Calculated properties

At the vdW-DF-cx level, Co4N (space group Pm-3m) (spins ferromagnetic) shows an energy of formation of -0.03 eV per atom. At the PET-OMat-S+D3(BJ) (machine-learned potential) level, BeBrCl (space group Ima2) (-1% axial strain in the [001] direction) shows a volume of 24.2 Å³ per atom. At the GGA-PBEsol level, the tantalum niobium carbide TaNb2C3 (space group P-6m2) shows an energy of formation of -0.44 eV per atom. According to GGA-PBEsol, CeCo2Ge2 (space group I4/mmm) has a volume of 15.8 Å³ per atom.